Within PBE, TaN in P63/mmc is found to have an average DOS within approximately ±0.2 eV of the Fermi level of 0.263 states/eV per atom. PtFeCo in I4mm was studied in PBE (remark: doubtful), where its average DOS within approximately ±0.2 eV of the Fermi level equals 0.887 states/eV per atom. Within LDA, L12 MnPt3 is found to have an average DOS within approximately ±0.2 eV of the Fermi level of 0.864 states/eV per atom, a mean Fermi velocity ⟨vF⟩ of 3.881 10⁵ m/s, a DOS spin polarization near EF of 36.50 % and a largest atomic spin magnetic moment of 3.555 μB. In the lab, MnPt3 (Pm-3m) shows an ordered moment of 3.6 μB (Cu3Au type, for Mn, 77 K, neutron diffraction and magnetization). Within r2SCAN, MoN5Ti4 in R-3m, No. 166 (uniaxial ε_[0001] = +3%, ε⊥ = 0) is found to have an average DOS within approximately ±0.2 eV of the Fermi level of 0.429 states/eV per atom. CoGePd in P-62m, No. 189 was studied in LDA, where its average DOS within approximately ±0.2 eV of the Fermi level equals 1.036 states/eV per atom, its DOS spin polarization near EF equals -42.36 % and its largest atomic spin magnetic moment equals 0.499 μB. Within rSCAN, As2BiCd3N in P-6m2, No. 187 (at 6 GPa) is found to have an average DOS within approximately ±0.2 eV of the Fermi level of 0.158 states/eV per atom. Within PBEsol, C3Nb2Ta in I4/mmm, No. 139 (lattice fixed to that of TaNb2N3) is found to have an average DOS within approximately ±0.2 eV of the Fermi level of 0.289 states/eV per atom. GaInSe2Te in R3m, No. 160 was studied in vdW-DF-C09, where its average DOS within approximately ±0.2 eV of the Fermi level equals 0.245 states/eV per atom. AgCu2Ni in P21/m, No. 11 (under biaxial strain of -3% in the (010) plane) was studied in PBEsol (remark: doubtful), where its average DOS within approximately ±0.2 eV of the Fermi level equals 0.436 states/eV per atom. zinc-blende gallium bismuthide was studied in WC, where its average DOS within approximately ±0.2 eV of the Fermi level equals 0.112 states/eV per atom. FeO6Pb2Sn in P4/mmm, No. 123 was studied in LDA (remark: doubtful), where its average DOS within approximately ±0.2 eV of the Fermi level equals 0.105 states/eV per atom and its DOS spin polarization near EF equals -17.15 %. Mo2W in Fmmm, No. 69 (-1% axial strain in the [010] direction) was studied in PBE, where its average DOS within approximately ±0.2 eV of the Fermi level equals 0.585 states/eV per atom, its elastic strain energy equals 1.541 meV/atom and its σ_uniaxial (tensile > 0) equals -3.125 GPa.